Computed values

At the DFT-r2SCAN level, ScCuAu4 in P4/mmm shows an avg. Im ε_inter for λ from 800 to 2500 nm of 28.

According to DFT-r2SCAN, SrAgGa2Si in Imm2 has an avg. Im ε_inter for λ from 800 to 2500 nm of 22.